We ran optB86b-vdW on an isolated sheet of MoTe₄W in Pmn2₁, orthorhombic (3 layers) and found that its calculated band gap is 0.00 eV. We ran HSE06 on a (112̄0) slab of AlAs₂Ga in P3m1, trigonal (8.0 Å film) and found that its calculated band gap is 2.11 eV. When Ca12SiGe3O4 in Pmm2 is calculated with HSEsol, the calculated band gap is 0.63 eV. We ran HSE06@PBE on an isolated sheet of FeOCl-type zirconium nitride bromide (1 layer) and found that its calculated band gap is 3.14 eV. When a (010) slab of HgP₄ in P2₁/c, monoclinic (10.4 Å film) is calculated with r²SCAN, the calculated band gap is 0.68 eV. We ran PBE0@PBE on MoO₈Pb₂W in I4̄, tetragonal and found that its calculated band gap is 4.86 eV. When the (11-20) surface of B2NP in R3m (8.7 Å film) is calculated with HSE06, the calculated band gap is 1.18 eV. When the (11-20) surface of Pd2AgSn2 in P3m1 (6.7 Å film) is calculated with PBEsol, the calculated band gap is 0.00 eV. When AlGa₂Sb₃ in Imm2, orthorhombic is calculated with HSE06@PBE, the calculated band gap is 1.07 eV. We ran PBE on a (110) slab of B2 CoGa (8.2 Å film) and found that its calculated band gap is 0.00 eV. We ran LDA on a (112̄0) slab of YScO₃ (yttrium scandate) in R3c, rhombohedral (5.5 Å film) and found that its calculated band gap is 3.34 eV. Experimentally, YScO3 (phase not stated) has a band gap of 5.8 eV (film, co-sputtered on Ge). When a (112̄0) slab of ferroelectric lithium tantalate (5.1 Å film) is calculated with vdW-DF-C09, the calculated band gap is 3.88 eV. Measurements on bulk LiTaO3 (R3c) find a band gap of 4.7 eV.